crystal  system  functional  remark  result
amorphous InGaZnO_x (In/Ga/Zn molar ratio 2/1/1)  In atom (bonded to 6 O at 2.09 to 2.32 Å), pristine, quenched model 6  HSE06 on r2SCAN geometries  such values missed their lab check, which had only other elements; a learned potential made the glass  ¹¹⁵In C_Q 250 MHz
amorphous form of InGaZnO4  In atom (bonded to 6 O; 3.76 Å from the defect) at interstitial H (charge +1; as a hydroxyl; nearest metals Ga at 2.4 Å, Zn at 2.4 Å, Zn at 2.5 Å, Zn at 2.8 Å and Ga at 2.9 Å)  HSE06 on r2SCAN geometries  such values missed their lab check, which had only other elements; a learned potential made the glass  ¹¹⁵In C_Q 144 MHz
amorphous InGaZnO_x (In/Ga/Zn molar ratio 4/2/3)  In atom (bonded to 6 O at 2.09 to 2.40 Å), pristine, quenched model 5  LAK on r2SCAN geometries  such values missed their lab check, which had only other elements; a learned potential made the glass  ¹¹⁵In C_Q 195 MHz
amorphous InGaZnO_x (In/Ga/Zn molar ratio 3/1/2)  In atom (with a share of the trapped electrons; neighbours O at 2.10, 2.12, 2.29 and 2.55 Å; nearest metal In at 2.84 Å; 2.72 Å from the defect) at interstitial H (charge -1; as a hydroxyl; nearest metals Ga at 2.4 Å, In at 2.6 Å, Zn at 2.7 Å, In at 2.7 Å and In at 2.9 Å)  HSE06 on r2SCAN geometries  such values missed their lab check, which had only other elements; a learned potential made the glass; metals trap two of the electrons, and in HSE06 such forms are almost never as stable as charge +1; includes a lasting rearrangement of the glass  ¹¹⁵In C_Q 331 MHz; EFG asymmetry parameter η 0.66
amorphous In-Ga-Zn oxide (In:Ga:Zn = 3:1:1)  In atom (bonded to 5 O; 3.31 Å from the defect) at an O vacancy (charge 0; the missing O was bonded to 2 In and 1 Zn; nearest metals In at 1.7 Å, Zn at 1.8 Å, In at 1.9 Å, In at 3.3 Å and Zn at 3.3 Å)  LAK on r2SCAN geometries  such values missed their lab check, which had only other elements; a learned potential made the glass; it may ionize in a larger cell; includes a lasting rearrangement of the glass  ¹¹⁵In C_Q 86 MHz
amorphous In-Ga-Zn oxide (In:Ga:Zn = 4:1:1)  In atom (bonded to 6 O at 2.12 to 2.26 Å), defect-free, quenched sample 3  LAK on r2SCAN geometries  such values missed their lab check, which had only other elements; a learned potential made the glass; the sign means little, as η is near 1  ¹¹⁵In C_Q 113 MHz
amorphous In-Ga-Zn oxide (In:Ga:Zn = 10:1:1)  In atom (bonded to 6 O; 3.61 Å from the defect) at interstitial H (charge -1; as H on metal; nearest metals In at 1.9 Å, In at 2.2 Å, In at 2.6 Å, In at 3.2 Å and In at 3.3 Å)  LAK on r2SCAN geometries  such values missed their lab check, which had only other elements; a learned potential made the glass; usually not the lowest form at this charge  ¹¹⁵In C_Q 175 MHz
amorphous In-Ga-Zn oxide (In:Ga:Zn = 2:1:2)  In atom (bonded to 5 O; 3.33 Å from the defect) at an O vacancy holding one H (charge +1; as H on metal; the missing O was bonded to 2 Ga and 1 Zn; nearest metals Ga at 1.8 Å, Zn at 2.1 Å, Ga at 2.3 Å, Zn at 2.9 Å and In at 3.2 Å)  HSE06 on r2SCAN geometries  such values missed their lab check, which had only other elements; a learned potential made the glass  ¹¹⁵In C_Q -180 MHz
In-Zn-O in the amorphous phase (In:Zn at. ratio 2:1)  In atom (bonded to 6 O; 3.84 Å from the defect) at interstitial H (charge -1; as a hydroxyl; nearest metals In at 2.3 Å, Zn at 2.3 Å, In at 2.4 Å, In at 2.5 Å and In at 2.9 Å)  r2SCAN  such values missed their lab check, which had only other elements; a learned potential made the glass; it may ionize in a larger cell; metals trap two of the electrons, and in HSE06 such forms are almost never as stable as charge +1; includes a lasting rearrangement of the glass  ¹¹⁵In C_Q 255 MHz; EFG asymmetry parameter η 0.83
In-Ga-O in the amorphous phase (In:Ga at. ratio 3:1)  In atom (bonded to 6 O; 2.64 Å from the defect) at interstitial H (charge -1; as a hydroxyl; nearest metals In at 2.6 Å, In at 2.6 Å, In at 3.2 Å, Ga at 3.2 Å and In at 3.3 Å)  r2SCAN  such values missed their lab check, which had only other elements; a learned potential made the glass; it may ionize in a larger cell; metals trap two of the electrons, and in HSE06 such forms are almost never as stable as charge +1  ¹¹⁵In C_Q 135 MHz; EFG asymmetry parameter η 0.42
amorphous InGaZnO_x (In/Ga/Zn molar ratio 1/1/2)  In atom (bonded to 4 O; to 5 O without the defect; 2.91 Å from the defect) at an O vacancy (charge 0; the missing O was bonded to 3 In and 1 Zn; nearest metals In at 1.8 Å, Zn at 1.8 Å, In at 2.2 Å, In at 2.9 Å and Zn at 3.7 Å)  HSE06 on r2SCAN geometries  such values missed their lab check, which had only other elements; a learned potential made the glass  ¹¹⁵In C_Q -420 MHz
In-Ga-O in the amorphous phase (In:Ga at. ratio 1:2)  In atom (bonded to 6 O; to 5 O without the defect; 2.66 Å from the defect) at interstitial H (charge +1; as a hydroxyl; nearest metals Ga at 2.5 Å, Ga at 2.6 Å, In at 2.7 Å, Ga at 2.7 Å and In at 2.9 Å)  LAK on r2SCAN geometries  such values missed their lab check, which had only other elements; a learned potential made the glass; includes a lasting rearrangement of the glass  ¹¹⁵In C_Q 256 MHz
In-Zn-O in the amorphous phase (In:Zn at. ratio 5:1)  In atom (bonded to 5 O; 2.68 Å from the defect) at interstitial H (charge -1; as H on metal; nearest metals In at 1.8 Å, In at 2.6 Å, In at 2.7 Å, In at 3.0 Å and In at 3.1 Å)  LAK on r2SCAN geometries  such values missed their lab check, which had only other elements; a learned potential made the glass; usually not the lowest form at this charge  ¹¹⁵In C_Q 303 MHz
amorphous In-Ga-Zn oxide (In:Ga:Zn = 1:3:2)  In atom (neighbours O at 2.11, 2.12, 2.15 and 2.19 Å; H at 1.80 Å; nearest metal Zn at 3.00 Å; 1.8 Å from the defect) at interstitial H (charge -1; as H on metal; nearest metals In at 1.8 Å, Zn at 2.0 Å, In at 2.8 Å, Ga at 2.9 Å and Zn at 3.2 Å)  r2SCAN  such values missed their lab check, which had only other elements; a learned potential made the glass; usually not the lowest form at this charge  ¹¹⁵In C_Q -79 MHz; EFG asymmetry parameter η 0.80
amorphous In-Zn oxide (In:Zn = 1:3)  In atom (bonded to 4 O and 1 H; to 5 O without the defect; 2.09 Å from the defect) at interstitial H (charge -1; as H on metal; nearest metals In at 2.0 Å, In at 2.1 Å, Zn at 2.4 Å, Zn at 2.6 Å and Zn at 2.7 Å)  LAK on r2SCAN geometries  such values missed their lab check, which had only other elements; a learned potential made the glass; usually not the lowest form at this charge; the sign means little, as η is near 1  ¹¹⁵In C_Q -241 MHz
amorphous In-Ga-Zn oxide (In:Ga:Zn = 5:1:3)  In atom (neighbours O at 2.05, 2.12 and 2.16 Å; H at 1.71 and 2.39 Å; nearest metal Zn at 2.99 Å; 1.71 Å from the defect) at an O vacancy holding two H (charge 0; as two H on metals; the missing O was bonded to 3 In and 1 Ga; nearest metals Ga at 1.9 Å, In at 2.3 Å, In at 2.3 Å, In at 2.4 Å and In at 3.5 Å)  r2SCAN  such values missed their lab check, which had only other elements; a learned potential made the glass  ¹¹⁵In C_Q -441 MHz; EFG asymmetry parameter η 0.65
amorphous InGaZnO_x (In/Ga/Zn molar ratio 1/2/1)  In atom (bonded to 5 O; 2.44 Å from the defect) at an O vacancy (charge +2; the missing O was bonded to 1 In and 2 Ga; nearest metals Ga at 2.0 Å, In at 2.4 Å, Ga at 2.6 Å, Zn at 2.6 Å and In at 3.2 Å)  r2SCAN  such values missed their lab check, which had only other elements; a learned potential made the glass; includes a lasting rearrangement of the glass  ¹¹⁵In C_Q -248 MHz; EFG asymmetry parameter η 0.84
amorphous In-Ga-Zn oxide (In:Ga:Zn = 3:2:1)  In atom (bonded to 6 O; 3.41 Å from the defect) at interstitial H (charge +1; as a hydroxyl; nearest metals In at 2.6 Å, Ga at 2.6 Å, In at 2.8 Å, In at 3.1 Å and In at 3.1 Å)  HSE06 on r2SCAN geometries  such values missed their lab check, which had only other elements; a learned potential made the glass; includes a lasting rearrangement of the glass; the sign means little, as η is near 1  ¹¹⁵In C_Q -170 MHz
amorphous In-Ga oxide (In:Ga = 1:5)  In atom (bonded to 6 O; 3.97 Å from the defect) at an O vacancy holding one H (charge +1; as H on metal; the missing O was bonded to 3 Ga; nearest metals Ga at 1.9 Å, Ga at 2.1 Å, Ga at 2.3 Å, In at 3.0 Å and Ga at 3.4 Å)  HSE06 on r2SCAN geometries  such values missed their lab check, which had only other elements; a learned potential made the glass  ¹¹⁵In C_Q -210 MHz
amorphous In2O3  In atom (bonded to 4 O at 2.04 to 2.14 Å), defect-free, quenched sample 3  HSE06 on r2SCAN geometries  such values missed their lab check, which had only other elements; a learned potential made the glass  ¹¹⁵In C_Q -218 MHz
amorphous InGaZnO_x (In/Ga/Zn molar ratio 1/3/6)  In atom (with a share of the trapped electrons; neighbours O at 2.14, 2.20, 2.27 and 2.35 Å; nearest metal Zn at 2.58 Å; 3.4 Å from the defect) at an O vacancy holding one H (charge -1; as H on metal; the missing O was bonded to 1 In, 1 Ga and 1 Zn; nearest metals Ga at 2.1 Å, Zn at 2.3 Å, Zn at 3.1 Å, In at 3.4 Å and Zn at 3.5 Å)  HSE06 on r2SCAN geometries  such values missed their lab check, which had only other elements; a learned potential made the glass; it may ionize in a larger cell; metals trap two of the electrons, and in HSE06 such forms are almost never as stable as charge +1  ¹¹⁵In C_Q 245 MHz; EFG asymmetry parameter η 0.41
In-Zn-O in the amorphous phase (In:Zn at. ratio 1:5)  In atom (bonded to 5 O; 3.48 Å from the defect) at an O vacancy holding one H (charge +1; as H on metal; the missing O was bonded to 4 Zn; nearest metals Zn at 1.8 Å, Zn at 1.8 Å, Zn at 2.4 Å, Zn at 2.9 Å and Zn at 3.1 Å)  HSE06 on r2SCAN geometries  such values missed their lab check, which had only other elements; a learned potential made the glass  ¹¹⁵In C_Q -242 MHz
In-Zn-O in the amorphous phase (In:Zn at. ratio 1:1)  In atom (bonded to 5 O at 2.02 to 2.18 Å), pristine, quenched model 1  r2SCAN with semicore states  such values missed their lab check, which had only other elements; a learned potential made the glass  ¹¹⁵In C_Q 166 MHz